r²SCAN predicts that Al-site Zn in aluminum tantalate (AlTaO<sub>4</sub>) in Cmmm (1 in 4) has a lattice constant a of 6.409 Å, a lattice constant b of 6.571 Å, a lattice constant c of 3.018 Å, a mean distance from the doped site to its 6 nearest neighbours of 2.067 Å and a change in volume per atom of 2.523 %.
r2SCAN+D3(BJ) predicts that W-site Ta in MoWS<sub>4</sub> in P-6m2 (1 in 4) has a lattice constant a of 3.196 Å, a lattice constant c of 12.20 Å, a mean distance from the doped site to its 6 nearest neighbours of 2.432 Å and a change in volume per atom of 0.392 %.
GGA-PBE gives Sn<sub>2</sub>CuAu in Imm2 a lattice constant a of 4.341 Å, a lattice constant b of 10.69 Å, a lattice constant c of 7.452 Å, a density of 9.561 g/cm³, a mean distance to the nearest neighbour of 2.689 Å and a shortest distance between two atoms of 2.517 Å.
GGA-PBEsol predicts that N-site C (next to 2 Nb and 4 Ta) in NbTaN<sub>2</sub> in Pmm2 (6.25% C) has a lattice constant a of 2.862 Å, a lattice constant b of 2.935 Å, a lattice constant c of 5.087 Å, a mean distance from the doped site to its 6 nearest neighbours of 2.218 Å and a change in volume per atom of 0.278 %.
r²SCAN predicts that F substituting for O (4-fold site) in InAlO3 in P63/mmc (1 in 18) has a lattice constant a of 3.268 Å, a lattice constant c of 12.02 Å, a mean distance from the doped site to its nearest neighbour of 1.947 Å and a change in volume per atom of 2.075 %.
r²SCAN predicts that Ge substituting for Al in Ga3AlAs3Sb in Pm (1 in 4) has a lattice constant a of 7.141 Å, a lattice constant b of 4.116 Å, a lattice constant c of 7.093 Å, a mean distance from the doped site to its 4 nearest neighbours of 2.546 Å and a change in volume per atom of 1.029 %.
GGA-PBEsol predicts that zirconium digermanide (ZrGe<sub>2</sub>) in P2<sub>1</sub>/m has a lattice constant a of 3.801 Å, a lattice constant b of 3.762 Å, a lattice constant c of 7.693 Å, a density of 7.367 g/cm³, a mean distance to the nearest neighbour of 2.672 Å and a mean distance from Ge to its 6 nearest neighbours of 2.720 Å.
GGA-PBE predicts that Hf<sub>3</sub>ZrO<sub>8</sub> in P-4m2 has a lattice constant a of 4.012 Å and a lattice constant c of 10.63 Å.
r²SCAN gives Ge<sub>4</sub>SSe<sub>7</sub> in C2 a lattice constant a of 11.10 Å, a lattice constant b of 5.956 Å and a lattice constant c of 11.21 Å.
GGA-PBEsol gives Al-site Sb in AlLa<sub>3</sub>C in Pm-3m (1 in 8) a lattice constant a of 5.132 Å, a mean distance from the doped site to its 12 nearest neighbours of 3.656 Å and a change in volume per atom of 0.039 %.
LDA gives Cd<sub>5</sub>Mg<sub>3</sub>Se<sub>2</sub>Te<sub>6</sub> in R3m a lattice constant a of 4.448 Å and a lattice constant c of 87.00 Å.
As measured, GeBi2Te4 (R-3m) has a = 4.322 Å (trigonal). rVV10 predicts that GeBi<sub>2</sub>Te<sub>4</sub> in R-3m has a lattice constant a of 4.434 Å and a lattice constant c of 41.83 Å.